DFT results

Compound & Symmetry & Theory & a [angstrom] & c-axis length [angstrom] & Mass per unit volume [g/cm3] & Average nearest-neighbor distance ⟨d$_{NN}$⟩ [angstrom] \\
\hline
TaSiC$_{2}$ & No. 156 & DFT (PBEsol) & 3.197 & 5.514 & 7.929 & 1.957 \\